Computed values

r²SCAN run on Ag2AuIn (P4/mmm) finished: phonon-limited resistivity at 300 K = 6.6 μΩ cm